ωB97M-V//r²SCAN+rVV10 with a CCSD(T) cluster correction gives the reaction H* + H* → H2(g) (recombinative desorption) at the two atoms of one dimer (Si-H and Ge-H) on otherwise chlorine-terminated Si(001) 2x1 surface (surface cell area 2.36 nm²) (remark: r2SCAN+rVV10 missed its lab check on barriers; a higher saddle may lie on the way; other bonds change too; the surface rearranged as it relaxed) an Ea of 2.51 eV and a reverse barrier from the adsorbed products of 0.66 eV.

r²SCAN+rVV10 predicts that the reaction O-H* + WF6 → O-WF5* + HF (first ligand exchange) on a-SiO2 surface with an areal OH density of 4.1 × 10¹⁴ cm⁻² (1.45 nm² surface cell) (remark: this method missed its lab check on barriers; one patch of a glass that a learned potential made) has an Ea (from the adsorbed state) of 0.54 eV, a ΔE‡ relative to separated reactants of -0.03 eV, a reverse barrier from the adsorbed products of 0.37 eV and an overall barrier for reaction and desorption, taken as the largest uphill energy difference from any earlier to any later state of 0.71 eV.

HSE06-D3(BJ)//r²SCAN+rVV10 gives the reaction OH* + BuSH → SBu* + H2O (BuSH = butanethiol) on GaN(0001) with 3/4 ML OH and 1/4 ML H2O on the top-layer Ga atoms (1.05 nm² surface unit cell) (remark: r2SCAN+rVV10 missed its lab check on barriers; a lower path may exist; other bonds change too; the polar slab has an unscreened field; the slab has a lower form) an Ea from the adsorbed state of 1.10 eV and an apparent barrier (transition state vs. separated reactants) of 0.43 eV.

r²SCAN+rVV10 predicts that the reaction Si2H6(g) → Si2H5* + H* (dissociative adsorption) at the two atoms of one dimer (bare Ge and bare Ge) on clean Ge(001)-(2×1) (surface cell area 2.56 nm²) (remark: this method missed its lab check on barriers) has an activation barrier from the adsorbed state of 0.49 eV, an apparent activation energy (TS relative to the separated reactants) of -0.06 eV, an activation energy for the back reaction of 1.74 eV and an overall energy barrier (largest rise from any state to a later one) of 0.49 eV.

HSE06-D3(BJ)//r²SCAN+rVV10 gives the reaction Si(nPr)Cl3 → SiC3H7Cl2* + Cl* (Si(nPr)Cl3 = trichloro(propyl)silane) on amorphous Al2O3 film surface with an areal OH density of 7.2/nm² (1.11 nm² surface unit cell) (remark: r2SCAN+rVV10 missed its lab check on barriers; includes a surface proton's move; one patch of a glass that a learned potential made; the slab has a lower form) an Ea from the adsorbed state of 0.59 eV.

HSE06-D3(BJ)//r²SCAN+rVV10 gives the etch step (*Ge)SiCl3 + Cl(g) → *Ge• + SiCl4(g) (Cl• breaking the last Si-Ge back bond, from the Si side; once the site has reacted with 2 Cl2; Ge in place of two of the site's Si neighbours) on Si(100)-(2×1) surface with every surface dimer terminated by one Cl per atom (surface unit cell of 1.18 nm²) (remark: this method missed its lab check on barriers; includes the strain of a crowded layer; semilocal DFT tends to lower or remove radicals' barriers) an intrinsic activation energy (relative to the adsorbed reactant) of 0.60 eV and a reverse barrier from the adsorbed products of 4.91 eV.

HSE06-D3(BJ)//r²SCAN+rVV10 gives the reaction O-H* + SiH3Me → O-SiH2Me* + H2 (SiH3Me = methylsilane) on amorphous HfO2 film surface with an areal OH density of 6.7/nm² (1.19 nm² surface unit cell) (remark: r2SCAN+rVV10 missed its lab check on barriers; one patch of a glass that a learned potential made; other bonds change too) an Ea from the adsorbed state of 0.93 eV and an apparent barrier (transition state vs. separated reactants) of 0.20 eV.

HSE06-D3(BJ)//r²SCAN+rVV10 gives the etch step (*N)2SiF2 + HCl(g) → (*N)SiClF2 + *NH (HCl breaking the Si-N back bond; once the site has reacted with 1 HF) on amorphous Si3N4 with 4.3 NH2 and 4.3 NH per nm² (at the Si that starts bonded to F at 1.59, F at 1.61, N at 1.73 and N at 1.75 Å, whose 1.73 Å bond breaks, 1.16 nm² cell) (remark: r2SCAN+rVV10 missed its lab check on barriers; its edge-sharing tetrahedra may be unusually reactive; one patch of a glass that a learned potential made; one site of one small amorphous model; the surface is metastable, as it has a lower form) an energy barrier from the adsorbed reactants to the transition state of 1.31 eV, an E(TS) − E(separated reactants) of 0.91 eV, an energy barrier for the reverse reaction of 0.30 eV and an overall energy barrier (largest rise from any state to a later one) of 1.31 eV.

ωB97M-V//r²SCAN+rVV10 predicts that the reaction N-H* + Hf(OtBu)4 → N-Hf(OtBu)3* + tBuOH (Hf(OtBu)4 = tetrakis(tert-butoxo)hafnium) on AlN(0001) with 3/4 ML NH2 and 1/4 ML NH3 on the top-layer Al atoms (1.00 nm² surface unit cell) (remark: r2SCAN+rVV10 missed its lab check on barriers; crowded by its periodic images; the polar slab has an unscreened field) has an Ea from the adsorbed state of 1.02 eV and an apparent barrier (transition state vs. separated reactants) of -0.24 eV.

r²SCAN+rVV10 predicts that the reaction SiMe2(nBu)(NMe2) → SiMe2(nBu)* + NMe2* (SiMe2(nBu)(NMe2) = butyl(dimethylamino)dimethylsilane) on clean Ru(0001) (1.01 nm² surface unit cell) (remark: this method missed its lab check on barriers; a lower path may exist; crowded by its periodic images) has an Ea from the adsorbed state of 1.07 eV and an apparent barrier (transition state vs. separated reactants) of -0.75 eV.

optB88-vdW//r²SCAN+rVV10 gives the reaction Ta(NtBu)(NMe2)3 → Ta(NtBu)(NMe2)2* + NMe2* (Ta(NtBu)(NMe2)3 = (tert-butylimido)tris(dimethylamido)tantalum) on clean Mo(110) (1.12 nm² surface unit cell) (remark: r2SCAN+rVV10 missed its lab check on barriers) an Ea from the adsorbed state of 0.26 eV and an apparent barrier (transition state vs. separated reactants) of -3.44 eV.

rev-vdW-DF2//r²SCAN+rVV10 predicts that the reaction C6H18NSi2* + H2 → SiMe3(NHSiMe3) + H* at a full inhibitor layer of hexamethyldisilazane (bound by SiMe3(NHSiMe3) → Si2C6H18N* + ½ H2; 1.7 per nm²) on bare (100) face of TiN (1.78 nm² surface unit cell) (remark: r2SCAN+rVV10 missed its lab check on layers' densities and losses) has an Ea from the adsorbed state of 0.47 eV, an apparent barrier (transition state vs. separated reactants) of 0.42 eV, an energy change of reaction from isolated reactants to adsorbed products of -0.04 eV, an energy of the separated products relative to the separated reactants of 1.26 eV and an energy cost of desorbing the volatile by-product of 1.30 eV.

rev-vdW-DF2//r²SCAN+rVV10 gives the reaction O-H* + RuO4 → O-RuO3(OH)* on OH-terminated a-MoO3 (4.1 OH/nm²) as a model for molybdenum native oxide (1.46 nm² surface unit cell) (remark: r2SCAN+rVV10 missed its lab check on barriers; from a constrained structure, not a true saddle; one patch of a glass that a learned potential made) an Ea from the adsorbed state of 0.81 eV and an apparent barrier (transition state vs. separated reactants) of 0.45 eV.